DFT results

compound	system	method	remark	core-level Mo 3d5/2 binding energy (from the Fermi level, calibrated to one measured line) [eV]	core-level Mo 3d5/2 binding-energy shift (relative to the substrate's own line) [eV]	initial-state part of the Mo 3d5/2 shift (relative to the substrate's own line) [eV]	final-state (screening) part of the Mo 3d5/2 shift (relative to the substrate's own line) [eV]
pristine molybdenum (110) substrate	surface Mo atom (bonded to 10 Mo, and to N and Sn of the adsorbate; 0.2 Å above the adsorbate-free surface's top heavy atom; one of 2 alike) beside intact adsorbed Sn(NMe2)4, 0.89 nm⁻² coverage	r2SCAN ΔSCF on r2SCAN+rVV10 geometries	its lab check passed, but had no case like this; at best metastable, as a reacted form is lower	227.86	-0.04	0.11	-0.15